Calculated properties

Compound & Space group & Case & Functional & Remark & Relative energy per 11-atom cell (above its spin state with moments of up to 0.17 μB that sum to 0.35 μB) [eV] \\
\hline
TaN & P-6m2 & free-standing 0.72 nm thick (0001) film, 5 atomic layers, both faces Ta-terminated, with 6.7 H atoms/nm² adsorbed in an ordered layer on the top face, in a competing nonmagnetic state & r²SCAN & functionals differ widely on its moments; not relaxed again in its lowest spin state; the magnetic state may be spurious & 0.006 \\